r²SCAN on HSE06 geometries predicts that Al on Ti's site next to interstitial H in rutile TiO2 (P42/mnm) (charge -1, spin 1/2, about C1 symmetry, nucleus: Al with 6 O at 1.87 to 1.97 Å, part of the defect, 3.49 Å from the atom with the most spin) has an atomic spin population (Voronoi partitioning) of 0.000 electrons.
harmonic transition-state theory on optB88-vdW//rev-vdW-DF2 predicts that the formation of NiCl* and Cl* from NiCl2* on the Ni/Si-terminated NiSi(111) slab with CH3 preadsorbed at a surface density of 5.2 nm⁻² (slab area 1.16 × 10⁻¹⁴ cm² per cell) (remark: the same calculation in rev-vdW-DF2 missed its lab check on clean surfaces' barriers; the barrier may be too high, as the path starts above the reactants' lowest state; the layer rearranges into a higher form than its reference, and a lower one may exist) has a log10 of the backward rate constant in site⁻¹ s⁻¹ at 300 °C and unit coverages of 5.6 and a log₁₀ of the reaction probability per gas-surface collision at 300 °C, without blocking by the layer of 0.0.
HSE06 ΔSCF on r²SCAN+rVV10 geometries gives a C atom (bonded to 3 H and C; one of 3 alike) of intact adsorbed GaEt3 on clean (10-10)-oriented AlN surface (at a coverage of 1.08/nm²) (remark: not checked against measurements; at best metastable, as a reacted form is lower) a shift in carbon 1s binding energy from that of carbon bonded to 3 H and one C in gaseous triethylgallium (TEG) of -0.19 eV.
DFT (r2SCAN) gives ordinary-density a-SiO2 from a bond-switching model, with one extra W atom (charge state +2, ground-state site in each structural model, averaged over models) (remark: this method missed its lab check; the glass is a bond-switching model) a NN distance around W of 2.16 Å.
PBEsol ΔSCF on r²SCAN+rVV10 geometries predicts that a C atom (in C4H10Ga; bonded to 2 H, C and Ga; one of 2 alike) of the adsorbed product of the step O-H* + GaEt3 → O-GaEt2* + C2H6 on hydroxylated monoclinic HfO2(-111), with 2.3 terminal OH and 2.3 bridging OH per nm² (coverage 0.76 per nm²) (remark: not checked against measurements; the product may have lower forms) has a ΔE_B(C 1s) vs. C bonded to 2 H, C and Ga in the free GaEt3 molecule of -0.76 eV.
collision-limit rate theory on r²SCAN-D4//ωB97X-D3(BJ) gives the homogeneous gas reaction in which NbH2Cl3 and BH3 swap ligands to yield NbH3Cl2 and BH2Cl (remark: not checked against measurements; no saddle was found, and the real rate may be far lower; the pair may be trapped as a complex) a log10 of the upper-bound bimolecular rate constant in cm³/(molecule·s) at 100 °C (high-pressure limit) of -14.1, a log10 of the upper-bound bimolecular rate constant in cm³/(molecule·s) at 200 °C (high-pressure limit) of -13.0, a log10 of the upper-bound bimolecular rate constant in cm³/(molecule·s) at 300 °C (high-pressure limit) of -12.2 and a log10 of the upper-bound bimolecular rate constant in cm³/(molecule·s) at 400 °C (high-pressure limit) of -11.7.
rev-vdW-DF2 predicts that an antiparallel bilayer of CdI2-type CaCl2 sliding from AbC AcB to AbC BaC stacking (atomic planes listed from the bottom, A/B/C for anions and a/b/c for cations) (remark: not checked against measurements) has a line energy of a shear domain wall in the Frenkel-Kontorova model of 0.429 eV/nm, a formation energy of a tensile domain wall within the FK model of 0.670 eV/nm and a Frenkel–Kontorova width of a tensile-type domain wall of 4.59 nm.
DD-RSH-CAM predicts that Sc on Al's site in InAl3P4 (P-43m) (an ordered alloy) has an only stable charge state q of 0.00 e.
r²SCAN on r²SCAN+rVV10 geometries predicts that the reaction Na-O + H2 → Na-H + H-O of one molecule with one Na-O bond in amorphous-phase Na2Si2O5 (at a representative 2.24 Å Na–O bond, with the attacked Na coordinated by 5 O, and the leaving O by 1 Si and 3 Na at 86°, 116° and 120° to that bond) (remark: not checked against measurements; a learned potential made the glass; other bonds change too; the search is unsure in glasses with a metal; includes a lasting rearrangement of the glass) has a pre-reactive complex energy relative to the separated reactants (free molecule and empty glass) of 0.91 eV.
DFT (r2SCAN) gives an N vacancy with added H and F near the interface of Si3N4 on Si(001) (0.1 Å from interface 1 on the Si side) (remark: one site in one model; this method missed its lab check) a Si–H bond length in charge state +1 of 1.489 Å, a harmonic Si-H stretching-mode wavenumber (q = +1) of 2158 cm-1, an anharmonic Si–H stretching frequency, charge state +1 of 2083 cm-1, a harmonic ν(Si-D) at q = +1 of 1553 cm-1 and an anharmonic fundamental Si–²H stretch wavenumber, charge state +1 of 1514 cm-1.
DFT-PBEsol gives Hf0.5Zr0.5O2 in the tetragonal P42/nmc structure with Ba replacing 6.25% of the cations, charge-balanced by vacancies on 3.12% of the O sites (epitaxial constraint: polar phase (111), biaxial strain 0%, orientation of lowest energy for this phase, 1 SQS, Hf15Zr15Ba2O62) (remark: not checked against measurements; the tetragonal cell is distorted, and is tetragonal only on average) a mean high-frequency relative permittivity of 5.25.
optB88-vdW//rev-vdW-DF2 predicts that the reaction Mo(CH2CHCH2)Cp(CO)2* + H* → Mo(CH2CHCH2)(CO)2* + CpH* on Mo(111) (remark: this method puts whole depositions too far uphill) has a ΔE_rxn (species adsorbed separately) of -0.31 eV.